{"formula": "gaseous Si(CH2tBu)F3⁻", "case": "doublet, anion of: trifluoro(neopentyl)silane", "xc": "ωB97X-D3(BJ)", "remark": "the ion is at best metastable", "largest ∠F–Si–F [deg]": 163}
{"formula": "wurtzite GaN", "case": "(V_N + O_N) complex, minimum-energy configuration at every charge state", "xc": "r²SCAN", "remark": "the pair may not be bound; not checked against measurements", "lowest of the three principal elastic dipole components, charge +2, Fermi level pinned to the VBM (positive = lattice dilation) [eV]": -3.1, "elastic dipole tensor, middle principal component, q = +2, EF at VBM, positive if the defect expands the lattice [eV]": 2.0, "highest elastic dipole principal value for the defect with charge +2, Fermi level at the top of the valence band (expansion positive) [eV]": 4.2}
{"formula": "bare Ru(0001)", "case": "reaction SiH(NMe2)3 → Si(NMe2)3* + H* (SiH(NMe2)3 = tris(dimethylamino)silane) at a full inhibitor layer of (dimethylamino)trimethylsilane (bound by SiMe3(NMe2) → SiC5H14N* + ½ H2; 1.9 per nm²), less one molecule per cell,, 1.57 nm² cell", "xc": "r2SCAN+rVV10", "remark": "not checked against measurements", "reaction energy to the adsorbed products, relative to the separated reactants [eV]": -2.22}
{"formula": "bare Si(100) slab with p(2×2) dimer buckling", "case": "I atom (in I2Si; bonded to Si, and to Si of the surface; one of 2 alike) of reacted SiI4 (split into I2Si (on Si) and 2 × I (on Si)), adsorbed at an areal density of 0.85/nm²", "xc": "r2SCAN ΔSCF on r2SCAN+rVV10 geometries", "remark": "its lab check passed, but had no case like this; other products may be lower", "I 3d5/2 core ionization energy (relative to the vacuum level of the surface with no adsorbate, calibrated using one experimental peak) [eV]": 625.13}
{"formula": "gaseous InMe2(GeH3)⁻", "case": "doublet, anion of: (germyl)dimethylindium", "xc": "ωB97X-D3(BJ)", "distance from central In to ligand C [angstrom]": 2.218, "R_In–Ge [angstrom]": 2.640, "C-In-C bond angle [deg]": 109, "carbon–indium–germanium angle [deg]": 108}
{"formula": "α-cristobalite SiO2(101) with 4.9 single silanols per nm²", "case": "surface O atom (bonded to Si, and to Hf of the adsorbate; 0.4 Å below the adsorbate-free surface's top heavy atom) beside the adsorbed product of the step O-Hf(C5H5)(NMe2)2* + O3 → O-Hf(NMe2)2(C5H5O3)* (earlier: HfCp(NMe2)3 binds at O-H and loses NMe2 as HNMe2), coverage 0.61 per nm²", "xc": "HSE06 ΔSCF on r2SCAN+rVV10 geometries", "remark": "its lab check passed, but had no case like this; the product may have lower forms", "O 1s core ionization energy (relative to the vacuum level of the surface with no adsorbate, calibrated using one experimental peak) [eV]": 536.71, "ΔEB(O 1s) relative to the substrate line [eV]": -1.24}
{"formula": "(111) face of bare copper", "case": "ordered monolayer of the thiol C11H24S (R-SH → RS* + ½ H2, R = undecyl), grafting density 5.21 molecules/nm², 2 per simulation cell", "xc": "BEEF-vdW on rev-vdW-DF2 geometries", "remark": "this kind of calculation missed its lab check; without the metal adatoms that real thiolates bind; such changes were mostly too negative", "work function shift ΔΦ on coating [eV]": -1.29}
{"formula": "aqueous cleavage of the Si-H bond of Si(OSiH3)3-H (a cluster model of silicon's native oxide) by two HF", "case": "1 M pre-complexed etchant, +3 explicit H2O, associative route", "xc": "PBE0-D3(BJ)/SMD//B3LYP-D4", "remark": "this method missed its lab check", "relative Gibbs energy of the pre-reactive complex (25 °C, separated reactants as zero) [kJ mol⁻¹]": 38.6, "relative Gibbs free energy of TS1 (Si-F bond forming and 2 H transfers, 25 °C, separated reactants set to zero) [kJ mol⁻¹]": 72.7, "ΔG(separated reactants → intermediate adduct) at 25 °C [kJ mol⁻¹]": 63.6, "free energy of the second transition state (Si–H bond breaking with 2 hydrogen transfers) with respect to the isolated reactants at 25 °C [kJ mol⁻¹]": 91.6, "Gibbs free energy of the product complex relative to the separated reactants at 25 °C [kJ mol⁻¹]": -46.0}
{"formula": "the aqueous cleavage of the Ga-N bond of Ga(OH)2(H2O)-NHGa(OH)2(H2O) (a cluster model of GaN) by Cl⁻", "case": "3 further explicit waters, etchant at 1 mol/L, a path on which the metal first binds the new group", "xc": "ωB97M-V/SMD//B3LYP-D4", "remark": "this method missed its lab check; includes the metal's uptake of water; the metal may hold too few waters; forms with a further bridge, which can be much lower, were left out", "relative Gibbs energy of the pre-reactive complex (25 °C, separated reactants as zero) [kJ mol⁻¹]": 2.0, "relative free energy of the pre-cleavage intermediate carrying a new non-aqua ligand on the metal (25 °C, sum of isolated reactants set to zero) [kJ mol⁻¹]": -10.9, "free energy of the second transition state (Ga–N bond breaking) relative to the isolated reactants at 25 °C [kJ mol⁻¹]": 42.4, "Gibbs free energy of the product complex relative to the separated reactants at 25 °C [kJ mol⁻¹]": -24.4}
{"formula": "initially bare TiN(100), then modified (N replaced by 3 F: 5.6 per nm²)", "case": "recoil ejection of F from the surface, 0.71 nm² slab at 0 K, F launched at 8.328 eV along the outward normal from 0.02 Å below the top atom, 1 bond to substrate Ti, single run", "xc": "r2SCAN molecular dynamics", "remark": "the fragment may still share charge with the slab where its flight was stopped", "maximum attractive force on the departing F atom [eV/Å]": 2.86, "vertical rise Δz of F at maximum force [angstrom]": 1.25, "emission angle with respect to the normal at the moment the fluorine escapes the surface [deg]": 33, "lateral kinetic energy of the F atom as it clears the surface [eV]": 0.76, "slab KE as F clears the surface [eV]": 0.37, "greatest atomic displacement in the substrate at the instant the recoiling F escapes [angstrom]": 0.49}
{"formula": "pseudomorphic Pt on Ta(110)", "case": "3 monolayers", "xc": "r2SCAN+rVV10", "work function (WF) [eV]": 5.67, "shortest bond from the contact layer to a substrate Ta atom [angstrom]": 2.67, "Bader atomic charge averaged over the first layer [e]": -0.55, "top-layer spin magnetic moment per atom (Hirshfeld, absolute value) [μ_B]": 0.24, "Ed − EF of the surface layer [eV]": -2.08}
{"formula": "the aqueous cleavage of the Si-N bond of Si(NH2)2-NH in the ring Si(NH2)2NH(SiH2NH) (a cluster model of silicon nitride) by acid hydrolysis with H3O⁺", "case": "3 further explicit waters, etchant at 1 mol/L, associative path", "xc": "r2SCAN-D4/SMD//B3LYP-D4", "remark": "this method missed its lab check; the change with temperature is unreliable; probably overstates the barrier, as another protonated group would leave first; ωB97M-V's Si-N barriers are far below those from measured etch rates", "lg(k/s⁻¹) per bond from Eyring theory at 80 °C and c(etchant) = 1 mol/L": 10.5, "lg(k/s⁻¹) per bond from Eyring theory at 160 °C and c(etchant) = 1 mol/L": 9.5}
{"formula": "m-HfO₂", "case": "(Hᵢ + La_Hf) complex, charge +1, spin 1/2, about C1 symmetry, nucleus: Hf with 7 O at 2.02 to 2.28 Å, 3.91 Å from the atom with the most spin", "xc": "r2SCAN on HSE06 geometries", "remark": "the isotropic part lacks core polarization", "Hf-177 isotropic HFCC [MHz]": 2.08, "axial hyperfine constant b of hafnium-177 with A∥ = a + 2b [MHz]": 3.33}
{"formula": "breakup of surface-bound Ir(C₂H₄) into surface-bound Ir and C₂H₄ fragments on (111)-oriented iridium predosed with iodine to a surface density of 3.9 atoms/nm²", "case": "slab cell with a surface area of 1.03 nm²", "xc": "rev-vdW-DF2", "remark": "this method missed its lab check on clean surfaces' barriers; DFT didn't follow the whole path", "activation energy from the adsorbed reactant [eV]": 1.24, "reverse reaction barrier with respect to separately adsorbed products [eV]": 0.73}
{"formula": "the gas-phase reaction TaF4(NiPr2) → TaHF4 + iPrN=CMe2", "xc": "CCSD(T)//PBE0-D3(BJ)", "remark": "not checked against measurements; the saddle lies below the separated products", "one-step enthalpy of the transition state relative to the reactants at 298 K [kJ mol⁻¹]": 171.7}
{"formula": "OH-terminated 4H-SiC(0001) (one OH per surface Si atom)", "case": "Hf atom (bonded to 4 O, and to 3 O of the surface) of intact adsorbed Hf(OMe)4, adsorbed at an areal density of 1.02/nm²", "xc": "r2SCAN ΔSCF on r2SCAN+rVV10 geometries", "remark": "its lab check passed, but had no case like this; an idealized termination; its calibration, in a metal, may not carry over; less sure for a transition metal in a compound", "Hf 4f7/2 core ionization energy (relative to the vacuum level of the surface with no adsorbate, calibrated using one experimental peak) [eV]": 20.97}
{"formula": "amorphous Si₃N₄ with surface concentrations [F] = 4.3 nm⁻² and [NH] = 4.3 nm⁻²", "case": "etch step (*N)3SiF + HF(g) → (*N)2SiF2 + *NH (HF breaking the Si-N back bond), at the Si atom initially bonded to one F (1.58 Å) and three N (1.73, 1.77, 1.80 Å), 1.80 Å bond cleaved, 1.16 nm² surface cell", "xc": "RPBE//r2SCAN+rVV10", "remark": "not checked against measurements; its edge-sharing tetrahedra may be unusually reactive; one patch of a glass that a learned potential made; one site of one small amorphous model; the surface is metastable, as it has a lower form", "E(product) − E(separated reactants) [eV]": -1.56}
{"formula": "Mg,O-codoped wurtzite Al₀.₆₇Sc₀.₃₃N with 4.17% of the cation sites occupied by Mg and 4.17% of the anion sites by O", "case": "zero external stress, random alloy modelled by one Al₃₀Sc₁₆Mg₂N₄₆O₂ SQS", "xc": "HSE06", "low-frequency dielectric constant for E ⊥ c, clamped cell": 9.12, "ε∥(0) for E ∥ c at fixed strain": 13.64}
{"formula": "surface reaction RhF₂(ads) + H(ads) → RhF(ads) + HF(ads) on Rh(111)", "xc": "harmonic transition-state theory on r2SCAN+rVV10//rev-vdW-DF2", "remark": "the same calculation in rev-vdW-DF2 missed its lab check on barriers; the saddle is only one stage's, and another may be higher; DFT didn't follow the whole path; the slab's lower magnetic state isn't used", "log10 of the forward rate coefficient in s⁻¹ per surface site at 200 °C, for unit coverages of the reactants": 2.7, "log10 of the forward rate coefficient in s⁻¹ per surface site at 300 °C, for unit coverages of the reactants": 4.6, "log10 of the forward rate coefficient in s⁻¹ per surface site at 400 °C, for unit coverages of the reactants": 6.0, "common logarithm of the rate constant of the back reaction in s⁻¹ per site, at 300 °C and unit coverages": 9.3}
{"formula": "Si-substituted wurtzite GaN (cation-site fraction 18.8%) with compensating cation vacancies (cation-site fraction 6.25%)", "case": "unstressed single-domain crystal, disorder represented by a single Ga₃₆Si₉N₄₈ quasirandom cell", "xc": "HSE06", "remark": "the same calculation in r2SCAN+rVV10 missed its lab check", "piezoelectric coefficient d33 [pm/V]": 2.8, "piezoelectric coefficient d31 [pm/V]": -1.4, "piezoelectric coefficient d15 [pm/V]": -2.9, "effective piezoelectric coefficient d33,f of a clamped film along c [pm/V]": 2.12}
{"formula": "L12 TaRh3", "sg": "Pm-3m", "case": "r2SCAN structure", "xc": "r2SCAN + SOC + Boltzmann transport with a constant mean free path", "remark": "the same calculation in r2SCAN missed its lab check", "apparent carrier concentration from the magnitude of the mean Hall coefficient at 295 K [×10²² cm⁻³]": 6.19, "μ_Hall/ℓ (T = 295 K, MFP ℓ in nm) [cm2/V·s]": 0.996}
{"formula": "Σ11 (110)/(-7 -7 12)[1-10] asymmetric tilt grain boundary in bcc Mo", "xc": "r²SCAN", "remark": "not checked against measurements", "ideal work of separation referenced to relaxed pristine surfaces [J/m2]": 4.08, "W_sep (perfect crystal, cleaved on the boundary planes) [J/m2]": 6.21}
{"formula": "amorphous mixed oxide of indium, gallium and zinc in the atomic proportions 1:3:2", "case": "O atom (neighbours Ga at 1.81 Å (which has 4 O), Zn at 1.96 Å (4 O), In at 2.11 Å (5 O)), sample 2, generated by quenching, no defect introduced, smeared by 1 eV, energy axis anchored to the peak position measured for ZnO", "xc": "LAK with a full core hole on r2SCAN geometries", "remark": "not checked against measurements; a learned potential made the glass", "cross section at the 1st of 3 maxima in the O K-edge NEXAFS spectrum [Mb]": 0.74, "cross section at the 2nd of 3 maxima in the O K-edge NEXAFS [Mb]": 0.80, "O K-edge XANES intensity at the top of peak 3 of 3 (as a cross section) [Mb]": 0.92}
{"formula": "corundum (Al2O3)", "case": "substitutional bismuth on the aluminum site, in its lowest form at each charge", "xc": "HSE06", "remark": "the supercell may bias an open shell's anisotropy; not checked against measurements", "ε(+2/+1) − E_VBM at ΔV/V = -1.5% (hydrostatic) [eV]": 2.566, "ε(+2/+1) − E_VBM at ΔV/V = +1.5% (hydrostatic) [eV]": 2.508, "thermodynamic transition level ε(+2/+1) relative to the valence band maximum under -2% biaxial strain in the (001) plane [eV]": 2.661, "thermodynamic transition level ε(+2/+1) relative to the valence band maximum under +2% biaxial strain in the (001) plane [eV]": 2.215, "(+2/+1) charge transition level above the VBM at -1% strain under uniaxial stress along [100] [eV]": 2.556, "(+2/+1) charge transition level above the VBM at +1% strain under uniaxial stress along [100] [eV]": 2.479}